monoclinic PtRb2Te2 (C2/m), Pt-site Bi, 1 out of 7; optB88-vdW (remark: doubtful: it includes the strain energy of another functional's geometry); substitutional energy: 0.70 eV
PdPt3S4 (P42/m), P substituting for S, 1 in 16; B1WC (remark: doubtful); total magnetic moment per cell: 0.250 Bohr magnetons; largest local magnetic moment (spin contribution): 0.067 Bohr magnetons
monoclinic ZnCu2SiS2Se2 (C2), S-site Cl, with 10% chlorine; HSE06 hybrid DFT; computed HOMO-LUMO energy gap ΔE_HL: 0.000 eV
SrPbSi (Pnma); DFT (PBEsol); volume per atom: 27.6 Å^3/atom
cadmium germanium nitride, (010) slab, about 14 Å thick, orientation given in the ordered crystal's axes, with magnesium in place of the outermost cadmium; vdW-DF3-opt2; E_vac − E_CBM: 4.71 eV
tetragonal ZnCu4La5 (P4/mmm); MACE-MPA-0 (machine-learned potential); volume per atom: 24.9 Å^3/atom
(001)-oriented cubic NiBaSb surface (P213), 13.6 Å thin film; HISS; workfunction: 3.29 eV
tetragonal scheelite bismuth vanadate (I41/a), Bi-site Ag, 1 out of 4; HSE06 hybrid DFT (remark: doubtful: it includes the strain energy of another functional's geometry); substitutional energy: 5.29 eV